Calculated properties

DFT-PBEsol run on orthorhombic V2Pd (space group Fmmm) finished: E_form = -0.2 eV atom⁻¹
DFT-HSE06 run on Ga4AlP4Sb (space group Imm2), -1% biaxial strain in the (001) plane finished: lowest optical phonon frequency at Γ (imaginary shown as negative) = 67.85 cm^-1
DD-r2SCANH run on CdZn3S3Te (space group P3m1), +1.5% uniaxial strain along [1-100] finished: calculated electronic band gap = 1.5 eV
DFT-r2SCAN run on hexagonal Pd2Si3 (space group P63/mmc), uniaxial strain ∥ [0001]: +1.2% finished: average lateral strain = -0.445 %
rSCAN run on wurtzite AlSb, +1.5% biaxial strain in (0001), no Poisson relaxation finished: E_strained − E_unstrained = 5.537 meV/atom, average in-plane stress (tensile positive) = 1.955 GPa
PBEsol+DMFT run on orthorhombic Sr2CuO3 (space group Immm), biaxially strained by +1% in the (010) plane finished: largest lasting magnetic moment of any d shell in the paramagnetic regime = 0.154 μ_B, largest instantaneous d-electron local moment = 0.764 μ_B, quasiparticle mass enhancement factor m*/mb = 1.666
rVV10 run on monoclinic ZrWSe2Te2 (space group P2/m) (remark: without LO-TO splitting) finished: maximum zone-center phonon frequency (no LO-TO splitting) = 243 cm^-1
HSE03 run on monoclinic SnHfV2S8 (space group P2/m) finished: calculated electronic band gap = 0.0 eV